Formula; System; Functional; Lowest Hirshfeld spin population on a single H atom; Highest H Hirshfeld spin population; Lowest Hirshfeld spin population on a single F atom; Highest F Hirshfeld spin population
gaseous IrH2F2⁺; triplet, rearranged, cation of: difluorodihydridoiridium; ωB97X-D3(BJ); -0.01; 0.00; 0.03; 0.21